Simulation summary

r²SCAN+U shifted to the HSE06 gap gives Mn3Ti3Sn2O16 (space group Cm, #8) a direct absorption edge (α = 1 μm⁻¹) of 3.58 eV, a calculated energy difference ΔE (absorption onset minus band gap) of 0.22 eV, a direct absorption edge (α = 10 μm⁻¹) of 4.03 eV, an α_direct at λ = 589 nm of 0.00 per μm and an ideal solar cell efficiency for a 0.5 μm thick absorber with direct absorption only of 1.0 %. r2SCAN gives AuScO2 (space group P63/mmc, #194) a mean net atomic charge of Au from Bader analysis of 0.42 e, a mean net atomic charge of Sc from Bader analysis of 2.10 e and a mean net atomic charge of O from Bader analysis of -1.26 e. r2SCAN predicts that NaRuO2 (space group C2/m, #12) has a R(450 nm) of 21 %, a R(550 nm) of 13 %, a R(633 nm) of 19 % and a R(650 nm) of 23 %. r2SCAN gives Mn4RhPd3 (space group Pmmm, #47) a (ρλ)_max (worst transport axis) of 25.1 ×10⁻¹⁶ Ω m². r2SCAN gives Rb2CuPu3O12 (space group P-1, #2) a calculated minimum direct band gap of 0.69 eV and a calculated band gap including spin-orbit coupling of 0.43 eV. r2SCAN gives Sr8Rh3NbO16 (space group I-42m, #121) a volume magnetization μ_0M of 0.060 T and a spin polarisation at the Fermi level of -92 %. r²SCAN+rVV10 gives C7H5O2Cl (space group P21, #4) a second-order elastic constant C44 of 5.2 GPa, a second-order elastic constant C55 of 2.5 GPa, a second-order elastic constant C66 of 7.1 GPa, a second-order elastic constant C15 of 0.3 GPa, a second-order elastic constant C25 of 1.4 GPa and a second-order elastic constant C35 of -4.3 GPa. r2SCAN gives Rh2Se3 (space group P-31c, #163) an EFG tensor eigenvalue V_zz for Se of 10.8 ×10²¹ V/m² and a Se-site field-gradient asymmetry parameter of 0.05. r2SCAN predicts that Li2SrCu2N2 (space group I41/amd) has a calculated VBM–CBM gap of 0.14 eV. r2SCAN gives MnNi3 (space group R-3m) a DOS at E_F of 0.65 per eV per atom. r2SCAN predicts that Y2Ge (space group Cmcm, #63) has a real permittivity ε′ at 633 nm of 8.5 and an optical dielectric constant (imaginary part, 633 nm) of 17. r2SCAN predicts that CaLaAgS3 (space group Pnma, #62) has a Bader volume averaged over Ag sites of 19.8 Å3, a Bader volume averaged over Ca sites of 14.2 Å3, a Bader volume averaged over La sites of 21.1 Å3 and a Bader volume averaged over S sites of 27.8 Å3.